r2SCAN+rVV10 gives a surface Hf atom (bonded to 6 O, and to O of the adsorbate; 3.0 Å below the adsorbate-free surface's top heavy atom) beside the adsorbed product of the step O-Hf(C5H5)(NMe2)2* + H2O → O-Hf(C5H5)(NMe2)(OH)* + HNMe2 (earlier: HfCp(NMe2)3 binds at O-H and loses NMe2 as HNMe2) on amorphous HfO2 bearing 6.7 OH groups per square nanometer (at a coverage of 0.84/nm²) (remark: one small patch, and a learned potential made the glass; the product may have lower forms) a shortest Hf–O bond length of 2.08 Å, a maximum bond distance r_max(Hf–O) of 2.28 Å and a substrate–adsorbate bond distance d(Hf–O) of 2.17 Å.